Computed values

FrAuNpTe3 (Cmcm)
functional: r2SCAN+rVV10
unsigned on-site spin magnetic moment (Np, w/ SOC): 3.18 Bohr magnetons

NaHgAuSe2 (No. 49)
functional: r2SCAN+rVV10 shifted to the HSE06 gap
computed absorption edge offset above Eg: 0.27 eV
direct absorption onset at α = 10 μm⁻¹: 2.83 eV
absorption coefficient at 589 nm from direct transitions: 0.00 per μm
limiting efficiency of a 0.5-micrometre-thick solar cell based on the direct absorption spectrum: 13.7 %

La2Pd4Ga3Sn (P-4m2)
functional: r2SCAN
spectral reflectance R(λ) at 450 nm: 41 %
spectral reflectance R(λ) at 550 nm: 60 %
spectral reflectance R(λ) at 633 nm: 69 %
spectral reflectance R(λ) at 650 nm: 69 %

Cs2KPtO2 (No. 58)
functional: r2SCAN+rVV10
energy above the hull (EAH): 55 meV per atom
cohesive energy: 3.45 eV atom⁻¹
crystallographic density Dx: 5.87 g/cm3
formation energy per atom including spin-orbit coupling: -1.061 eV atom⁻¹

RbYSeS (No. 186)
functional: HSE06
computed lowest direct bandgap: 3.70 eV
computed band gap with SOC: 2.84 eV
computed Eg^dir (with SOC): 3.64 eV

TiNi (P-3)
functional: r2SCAN
antiferromagnetic-to-paramagnetic transition temperature: 94 K
molecular-field ordering temperature: 137 K
ΘCW: 114 K
magnon energy bandwidth: 181 meV
highest magnon speed: 14 km s⁻¹
magnon velocity (minimum): 7.9 km s⁻¹

PtAuSn2 (P-3m1)
functional: r2SCAN
color coordinate L*: 87
a* value: -2
CIE b*: 5
chroma in the CIE L*a*b* colour space: 5

copper germanate (No. 55)
functional: r2SCAN+U
ΔEf: -1.46 eV atom⁻¹